At the r2SCAN+rVV10 level, a surface Ta atom (bonded to 10 Ta, and to F and Cl of the adsorbate; level with the adsorbate-free surface's top heavy atom; one of 2 alike) beside reacted ClF3 (split into Cl (on Ta) and 3 × F (on Ta)) on bare Ta(110) surface (surface concentration Γ = 0.81 nm⁻²) (remark: other products may be lower) shows a shortest bond length Ta-Ta of 2.78 Å, a longest bond length Ta-Ta of 3.39 Å, a bond length Ta-F (to the adsorbate) of 2.25 Å and a bond length Ta-Cl (to the adsorbate) of 2.58 Å.